First-principles data

At the r²SCAN+rVV10 level, the CaPS$_{3}$ bilayer shows a perpendicular interlayer spring constant per unit area (k$_{⊥}$) of 42.0 GPa/nm, a shear stiffness of 9.42 GPa/nm and a vertical distance between the layers' facing surface atoms of 3.22 Å.

According to r²SCAN+rVV10, the V$_{2}$O$_{5}$ bilayer (remark: this method failed a lab check: normal stiffness) has a perpendicular interlayer spring constant per unit area (k$_{⊥}$) of 131 GPa/nm.

At the r²SCAN+rVV10 level, the Sr$_{2}$FeO$_{3}$Br bilayer (remark: this method failed a lab check: normal stiffness) shows a perpendicular interlayer spring constant per unit area (k$_{⊥}$) of 34.3 GPa/nm.

At the r²SCAN+rVV10 level, the RhNiTe$_{4}$ bilayer shows a perpendicular interlayer spring constant per unit area (k$_{⊥}$) of 93.5 GPa/nm, a shear stiffness of 21.2 GPa/nm and a vertical distance between the layers' facing surface atoms of 2.64 Å.